First-principles data

Calculations on Pca2₁ HfO₂ with 18.8% Tb on cation sites, compensated by vacancies on 4.69% of O sites (zero stress, one Hf₂₆Tb₆O₆₁ special quasirandom structure (SQS)) with r2SCAN+rVV10 (remark: the polar phase is strongly distorted) yield an average Bader charge of Tb of 2.21 e, an average Bader charge of Hf of 2.72 e and an average Bader charge of O of -1.38 e.